First-principles data

gallium arsenide (GaAs) in F-43m, interstitial Cu at the perfect screw dislocation, Burgers vector 1/2⟨110⟩, line along ⟨110⟩, core structure: glide set, reconstructed with a double period, one defect per 16.0 Å of line
functional: DFT (r2SCAN)
nearest-neighbor distance of Cu at the dislocation core, charge state +1: 2.27 Å
Löwdin charge on Cu at the dislocation core in charge state +1: 0.71 e
distance r from the core center, most stable site, charge state +1: 0.7 Å
excess Voronoi volume of its most stable site in the clean dislocation core, for charge state +1: 3.6 %